Simulation summary

Calculations on Ga2TeSe (P-3m1) (P-3m1 order with 0% unlike pairs) with rev-vdW-DF2 yield an energy relative to the P63mc order of 0.391 meV/atom.